[r²SCAN] Ga2Al2La (P-3m1): ρλ along the c-axis = 17.43 10⁻¹⁶ Ω m²
[GGA-PBEsol] NiZr2 (I4/mcm): ρλ along the c-axis = 12.64 10⁻¹⁶ Ω m²
[GGA-PBEsol] HfVMoC2 (R3m), on the lattice of TiVMoC2: ρλ along the c-axis = 14.46 10⁻¹⁶ Ω m²
[GGA-PBEsol] beryllium (P63/mmc): ρλ along the c-axis = 25.00 10⁻¹⁶ Ω m²